Simulation summary

Ba4SeS3I4 (C2)
functional: HSE06 hybrid DFT
enthalpy of formation: -1.82 eV/atom